[DFT-r2SCAN] BiMn(AsO₄)₂ (space group Imm2): shortest As–O bond length = 1.68 Å, shortest Mn–O bond length = 2.15 Å, shortest Bi–O bond length = 2.24 Å
[DFT-HSE06] RbNbO3 (space group P4mm), O vacancy, site 2c at 0.5 0 0.6 (remark: further charges may be stable): trap level E_t − E_v (2+/+) = 3.01 eV, trap depth E_c − E_t (2+/+) = 0.06 eV
[DD-RSH-CAM] Mg3HgS4 (space group P-43m), Li on Hg's site: trap level E_t − E_v (+/−) = 1.22 eV, trap depth E_c − E_t (+/−) = 2.59 eV
[DFT-r2SCAN] Nb5B6 (space group Cmmm), (010) surface, ending in Nb over B and B: workfunction = 3.9 eV
[DFT-r2SCAN] Eu₂PdH₄ (001) surface (space group Pnma), Eu-terminated, with 2 H beneath: depth of empty surface states below the conduction band minimum = 0.20 eV, average surface stress (f_xx + f_yy)/2 (positive in tension) = 0.5 N/m
[DFT-r2SCAN] Zr₆ON (101̄0) surface (space group R3̄), Zr₆ON-terminated, with Zr₆ON beneath: perpendicular relaxation of the outermost oxygen atoms away from the slab's central plane = -0.11 Å, perpendicular relaxation of the outermost nitrogen atoms away from the slab's central plane = -0.17 Å
[DFT-HSE06] AgInₓGa₁₋ₓTe₂ (x = 0.65) (space group I4̄2d), random-alloy phase: bandgap calculated with spin–orbit coupling (SOC) = 0.88 eV, computed band gap bowing parameter = 0.09 eV
[r2SCAN with HSE06 band edges] BaLa₂ZnO₅ (space group I4/mcm), Va_O, Wyckoff 4c, x = 0, y = 0, z = 0, in the chemical potential limit that most favors the defect (remark: further charges may be stable): defect formation energy at mid-gap = 0.52 eV